Simulation summary

formula; space group; case; theory; remark; result
diamond cubic Si; Fd-3m; interstitial Sc, charge 0, spin 3/2, about Td symmetry, nucleus: Si with 4 Si at 2.35 to 2.36 Å, 5.96 Å from the atom with the most spin, mean of 12 alike; r²SCAN on HSE06 geometries; "the ground state is unsure; sensitive to the k-mesh"; net spin on the atom (in its Voronoi cell) 0.009 electrons
β-Si3N4; -; Fe replacing Si, charge -2, spin 2, about Cs symmetry, nucleus: Si with 4 N at 1.65 to 1.75 Å, 2.99 Å from the atom with the most spin; PBEsol on HSE06 geometries; -; net spin on the atom (in its Voronoi cell) 0.012 electrons
monoclinic HfO2; P21/c; native O interstitial, charge +1, spin 1/2, about C1 symmetry, nucleus: Hf with 7 O at 2.05 to 2.26 Å, 3.22 Å from the atom with the most spin; hybrid DFT (HSE06); -; "net spin on the atom (in its Voronoi cell) -0.002 electrons; net d spin on the atom (in its PAW sphere) -0.002 electrons"
4H-SiC; P63mc; Zn replacing Si, 4H polytype, charge +1, spin 3/2, on the hexagonal site of Si, about C3v symmetry, nucleus: C with 4 Si at 1.88 to 1.89 Å, 2.95 Å from the atom with the most spin, mean of 3 alike; r²SCAN on HSE06 geometries; -; net spin on the atom (in its Voronoi cell) 0.048 electrons
alpha-quartz SiO2; -; interstitial Pt atom, charge +1, spin 1/2, about C2 symmetry, nucleus: Si with 4 O at 1.59 to 1.67 Å, 2.78 Å from the atom with the most spin, mean of 2 alike; DD-PBE0 on HSE06 geometries; -; net spin on the atom (in its Voronoi cell) -0.001 electrons
zinc-blende SiGe; F-43m; P on Ge's site next to a vacancy of Si, an ordered alloy, charge 0, spin 1/2, about Cs symmetry, nucleus: Si with 4 Ge at 2.40 to 2.41 Å, 6.1 Å from the atom with the most spin, mean of 2 alike; DD-PBE0 on HSE06 geometries; -; net spin on the atom (in its Voronoi cell) 0.019 electrons
alpha-Al2O3; -; Fe replacing Al, charge -2, spin 3/2, about C3 symmetry, nucleus: Fe with 6 O at 2.02 to 2.29 Å, part of the defect and with the most spin; DD-PBE0 on HSE06 geometries; -; net spin on the atom (in its Voronoi cell) 2.825 electrons
sinoite (Si2N2O); -; C–vacancy defect pair (C(N)–V(N)), charge +3, spin 1/2, about C1 symmetry, nucleus: Si with 1 O at 1.56 Å, 1 N at 1.64 Å and 1 C at 1.75 Å, 1.75 Å from the atom with the most spin; PBEsol on HSE06 geometries; -; net spin on the atom (in its Voronoi cell) 0.018 electrons
HfSiO4; I41/amd; P on Si's site, charge -2, spin 1/2, about C1 symmetry, nucleus: O with 1 P at 1.80 Å and 2 Hf at 2.03 to 2.08 Å, 1.8 Å from the atom with the most spin; r²SCAN on HSE06 geometries; this charge is never the stable one; net spin on the atom (in its Voronoi cell) 0.124 electrons
wurtzite ZnO; -; Ag replacing Zn, charge 0, spin 1/2, about C3v symmetry, nucleus: Ag with 4 O at 2.08 to 2.21 Å, part of the defect and with the most spin; hybrid DFT (HSE06); -; "net spin on the atom (in its Voronoi cell) 0.454 electrons; net s spin on the atom (in its PAW sphere) -0.005 electrons; net p spin on the atom (in its PAW sphere) 0.006 electrons; net d spin on the atom (in its PAW sphere) 0.432 electrons; net f spin on the atom (in its PAW sphere) 0.001 electrons"